DFT results

According to DFT (r2SCAN), the (0 1 1) face of SrAl2SiO3N2 (P212121) (outermost layer O, subsurface SrO) has a filled surface states above valence top of 0.47 eV, an empty surface states below conduction bottom of 0.92 eV and a tensile surface stress averaged over directions of 0.4 N/m. At the hybrid DFT (HSE06) level, the (01-1) surface of Y4Hf3O12 (P-1) (ending in 2 O over O, from the bulk band edges) shows an ionization potential of 7.5 eV. At the DFT (r2SCAN) level, dilute zirconium replacing scandium in Sc3S4 (C2/m) (remark: with a chemical potential of -2.62 eV for the replaced atom) shows a heat of solution from its element of -1.63 eV. According to CCSD(T) embedded in RPA+, Cr_{i} diffusion in 3C-SiC (singly positive, unpaired electrons: 5) (remark: The region's orbitals weren't clearly set apart from the rest in both structures, so the two regions may not be alike; this method missed its lab check) has a migration barrier (in all three dimensions) of 3.19 eV. At the r2SCAN with HSE06 band edges level, Li on Mg's site in Mg6Se5S (C2/m) (site 8j at 0.24 0.34 0.75, in the growth that favours it most) (remark: further charges may be stable) shows a formation energy with Fermi level in mid gap of -0.29 eV. According to DFT (r2SCAN), Nb2F5 (Im-3m) has an energy above hull of 0.0 meV/atom, a cohesive energy of 5.49 eV/atom and a density of 5.07 g/cm³. Experimentally, Nb2F5 (Im-3m) has a density of 4.91 g/cm³ (cubic). According to r2SCAN+U+rVV10, the (11-20) face of CsNiBr3 (P63/mmc) (outermost layer half a layer of CsNiBr, subsurface Br) has an empty surface states below conduction bottom of 0.90 eV and a tensile surface stress averaged over directions of 0.0 N/m. At the r2SCAN with HSE06 band edges level, Cl on O's site in Na2HgO2 (I4/mmm) (in the growth that favours it most) shows a formation energy with Fermi level in mid gap of 1.90 eV. According to DFT (r2SCAN), the complex formed by nitrogen replacing oxygen and zirconium replacing scandium in bixbyite Sc2O3 has a lowest energy found relative to the nearest pair (charge 0, 4.65 Å apart) of 0.40 eV and a lowest energy found relative to the nearest pair (charge 0, 4.8 Å apart) of 0.38 eV. According to r2SCAN+rVV10, ScSBr (Pmmn) has an energy above hull of 0.0 meV/atom, a cohesive energy of 5.03 eV/atom and a density of 3.43 g/cm³. At the r2SCAN+rVV10 level, the (0 1 0) face of InGaAlSb3 (Imm2) (outermost layer InGaAlSb3, subsurface InGaAlSb3) shows a surface energy of 0.7 J/m2. According to DFT (r2SCAN), the (3 1 -1) face of La2Si2O7 (C2/m) (outermost layer Si, subsurface LaO, from the bulk band edges) has an electron affinity of 0.9 eV.